Computed values

Within optB88-vdW//rev-vdW-DF2, the dissociation of Si(CH$_3$)$_2$(OC(CH$_3$)(CHC(CH$_3$)(O)))* into acac* and Si(CH$_3$)$_2$* on the Mo(110) surface (acac: acetylacetonate) (remark: the same calculation in rev-vdW-DF2 missed its lab check) is found to have an activation barrier from the adsorbed reactant of 0.10 eV.
An O atom (bonded to 1 In and 2 Ga; 3.52 Å from the defect) at an O vacancy holding one H (charge -1; as H on metal; the missing O was bonded to 2 In and 1 Zn; nearest metals Zn at 1.4 Å, Ga at 1.5 Å, In at 2.4 Å, Zn at 2.9 Å and Zn at 3.5 Å) in amorphous InGaZnO$_4$ cooled from the melt at 3 K/ps was studied in HSE06 on r2SCAN geometries (remark: such values missed their lab check; a learned potential made the glass; metals trap two of the electrons, and in HSE06 such forms are almost never as stable as charge +1), where its quadrupole coupling C_Q of ¹⁷O equals 6.03 MHz.
Within r2SCAN+rVV10, the etch step (*Ge)2(*GeCl)GeCl + MeOH(g) → (*Ge)2(*GeCl)Ge(OCH3) + HCl(g) (MeOH replacing Cl) on Ge(100)(2×1) with two Cl atoms per dimer (one on each Ge) (A$_{cell}$ = 1.28 nm²) (remark: the saddle may be that of another motion) is found to have a zero-point correction to the activation barrier (from the adsorbed state) of -0.10 eV and a zero-point correction to the transition-state energy (relative to the separated reactants) of -0.05 eV.
Within ωB97M(2)//PBE0-D3(BJ), the gas-phase reaction SbEt3 + NH3 → SbEt2(NH2) + C2H6 (remark: not checked against measurements) is found to have a reaction enthalpy at 298 K of -16.4 kJ/mol.
Within r2SCAN-D4//ωB97X-D3(BJ), electron-impact ion-pair formation from gas-phase MoO$_2$Cl$_2$(OH$_2$) producing MoO$_2$Cl$_2$⁻ and H$_2$O⁺ (remark: not checked against measurements) is found to have a thermochemical threshold energy at 0 K of 10.28 eV.
Within HSE06 on r2SCAN geometries, an O atom (bonded to 2 Ga and 1 Zn; 3.08 Å from the defect) at interstitial H (charge -1; as H on metal; nearest metals Ga at 1.6 Å, Ga at 2.4 Å, Ga at 2.7 Å, Ga at 2.8 Å and Zn at 3.4 Å) in amorphous 1:2:1 indium-gallium-zinc oxide (remark: such values missed their lab check; a learned potential made the glass; usually not the lowest form at this charge) is found to have a quadrupole coupling C_Q of ¹⁷O of 5.72 MHz.
Within r2SCAN ΔSCF, a $\mathrm{P_{Si}}$ center in N2 O1 Si2 (No. 36) (charge +1, atom: Si with 1 O at 1.69 Å and 3 N at 1.71 to 1.72 Å, 3.2 Å from the defect) (remark: such values missed their lab check; the frozen core may make Si's shifts 10 to 20% too large) is found to have a core-level Si 2p binding-energy shift (relative to the perfect crystal) of 0.94 eV, an initial-state part of the Si 2p shift (relative to the perfect crystal) of 0.98 eV and a final-state (screening) part of the Si 2p shift (relative to the perfect crystal) of -0.04 eV.
Within r2SCAN with half a core hole, the mean spectrum of 32 random O atoms in amorphous 5:1:6 indium-gallium-zinc oxide (pristine, broadened by 1 eV, energies aligned to the experimental peak of ZnO) (remark: not checked against measurements; a learned potential made the glass) is found to have a peak cross-section of the O K-edge absorption (the only peak) of 0.94 Mb.
Within r2SCAN-D4//PBE0-D3(BJ), the gas-phase reaction HfCp2(OtBu)2 → HfCp2(OtBu) + OtBu (remark: not checked against measurements) is found to have a bond dissociation enthalpy at 298 K of 399.7 kJ/mol.
Within PBE0-D3(BJ)//ωB97X-D3(BJ), the gas-phase ion-pair formation e⁻ + LaI2(OH) → LaI(OH)⁺ + I⁻ + e⁻ (remark: not checked against measurements) is found to have a thermochemical threshold energy at 0 K of 6.40 eV.
Within optB88-vdW on rev-vdW-DF2 geometries, an ordered monolayer of the silanetriol C11H26O4Si (O-H* + R-Si(OH)3 → O-Si(OH)2R* + H2O, R = 11-hydroxyundecyl) on α-quartz SiO2(0001) with 9.7 geminal silanols per nm² (4.87 molecules per nm², 1 per cell) (remark: this kind of calculation missed its lab check; such changes were mostly too negative; the silanes aren't cross-linked; includes a rearrangement of the surface) is found to have a change in work function on coating (the step in the vacuum level, with no band bending) of -0.91 eV.
fluorine interstitial at the coincident-site interface joining NiAl(110) to the Ta-terminated WC-type TaN(0001) face (1 solute per 1.51 nm², 13:20 surface unit cell match, twist angle 16.1°, TaN strain 1.5% and -0.6%) was studied in DFT (PBEsol) (remark: the same calculation in r2SCAN missed its lab check; an idealized interface, with no sites tried inside the TaN; the conductor would break within itself first), where its Rice-Wang change in the work of separation per solute atom (negative if embrittling) (solute on the TaN fracture surface) equals -3.73 eV.
substitutional Co on the Hf site in freestanding 1T-HfS$_2$ monolayer was studied in rev-vdW-DF2 (remark: such values missed their lab check), where its transition level above valence band (+2/+1) equals -0.49 eV, its transition level below conduction band (+2/+1) equals 1.71 eV, its transition level relative to the vacuum level (+2/+1) equals -7.01 eV, its transition level above valence band (-1/-2) equals 2.07 eV, its transition level below conduction band (-1/-2) equals -0.85 eV and its transition level relative to the vacuum level (-1/-2) equals -4.45 eV.
Within PBEsol on HSE06 geometries, a $\mathrm{V_{O}}$ center in c-In$_2$O$_3$ (charge +1, spin 1/2, about C1 symmetry, nucleus: In with 5 O at 2.08 to 2.19 Å, with the most spin) (remark: probably depends on the cell's size; the isotropic part lacks core polarization) is found to have an isotropic ¹¹⁵In hyperfine coupling a of 560 MHz and an axial ¹¹⁵In hyperfine coupling b (A∥ = a + 2b) of 8.65 MHz.
The ($\mathrm{As_{Si}}$–$\mathrm{O_{C}}$) defect complex in 4H-SiC (most stable configuration of each charge state) was studied in DD-r2SCAN (remark: the pair may not be bound; not checked against measurements), where its relaxation volume (charge +3, Fermi level at the valence band top) equals 1.7 Å³, its relaxation volume (charge +3, Fermi level at the conduction band bottom) equals 3.1 Å³, its slope of the formation energy with tensile biaxial strain in the (001) plane (charge +3, Fermi level at the valence band top) equals -102 meV/% and its slope of the formation energy with tensile strain under uniaxial stress along [100] (charge +3, Fermi level at the valence band top) equals -41 meV/%.
Within HSE06 on r2SCAN geometries, an O atom (bonded to 2 In and 2 Ga at 1.88 to 2.39 Å) in a-InGaO (In:Ga = 1:2) (quenched structure 1, no defects) (remark: such values missed their lab check; a learned potential made the glass) is found to have a quadrupole coupling C_Q of ¹⁷O of -2.80 MHz.
antipolar Pbca-HfO$_2$ with 6.25% of the host cations replaced by cerium (lattice-matched to the polar phase's (001) plane under -2% biaxial strain, own minimum-energy orientation, cation disorder from a single Hf$_{30}$Ce$_2$O$_{64}$ SQS) was studied in DFT-LDA (remark: not checked against measurements), where its energy relative to the polar Pca21 film equals -44.5 meV per formula unit.
gaseous ReO2(NMe2)⁻ (doublet, anion of: (dimethylamido)dioxorhenium) was studied in ωB97X-D3(BJ), where its Re-O distance (center to ligand) equals 1.725 Å, its Re-N distance equals 1.975 Å, its smallest N-Re-O angle equals 117 degrees, its largest N-Re-O angle equals 118 degrees and its O-Re-O angle equals 125 degrees.
the reaction Ru(cymene)(chd)* + O* → Ru(cyclo[C(C(CH3)2)CHCHC(CH3)CHCH])(chd)* + OH* on Ru(10-11) (chd: 1,3-cyclohexadiene, cymene: p-cymene) was studied in harmonic transition-state theory on rev-vdW-DF2 (remark: this method missed its lab check on barriers), where its log10 of the forward rate constant in s⁻¹ (200 °C, per site at unit coverages) equals -1.4, its log10 of the forward rate constant in s⁻¹ (300 °C, per site at unit coverages) equals 1.1, its log10 of the forward rate constant in s⁻¹ (400 °C, per site at unit coverages) equals 2.8 and its log10 of the backward rate constant in s⁻¹ (300 °C, per site at unit coverages) equals -20.9.
Slip on (112) with slip vector [1-10] in Al3 Ti1 (No. 139) (d = 2.29 Å between the atomic planes on either side of the cut) was studied in RPBE on r2SCAN geometries (remark: not checked against measurements), where its unstable stacking fault energy (relaxed only along the normal) equals 827 mJ/m².
Within ωB97M-V//ωB97X-D3(BJ), dissociative electron attachment to gas-phase SnHBr$_2$ yielding H⁻ and SnBr$_2$ (remark: not checked against measurements) is found to have a thermochemical threshold energy at 0 K of 0.36 eV.
An O atom (bonded to 1 In and 2 Zn; 3.52 Å from the defect) at an O vacancy holding one H (charge +1; as H on metal; the missing O was bonded to 2 In and 2 Zn; nearest metals In at 2.1 Å, Zn at 2.2 Å, Zn at 2.6 Å, In at 2.6 Å and Zn at 3.3 Å) in amorphous In-Zn oxide (In:Zn = 2:1) was studied in HSE06 on r2SCAN geometries (remark: such values missed their lab check; a learned potential made the glass), where its quadrupole coupling C_Q of ¹⁷O equals 5.02 MHz.
the reaction [Zr(OH)$_4$(H$_2$O)$_2$] + C$_2$H$_2$O$_4$ ⇌ [Zr(C$_2$O$_4$)(OH)$_2$(H$_2$O)$_3$] + H$_2$O in aqueous solution (ligand, in any protonation state: oxalate) was studied in r2SCAN-D4/SMD//B3LYP-D4 with no outer waters (remark: not checked against measurements, and ωB97M-V/SMD's mean absolute error on binding constants is 8.1 log units), where its log10 of the equilibrium constant at 25 °C equals 14.9.
gaseous CF3CO⁺ (singlet, cation of: trifluoroacetyl radical) was studied in ωB97X-D3(BJ), where its C-F bond length equals 1.292 Å, its C-C distance equals 1.674 Å and its C-O bond length equals 1.106 Å.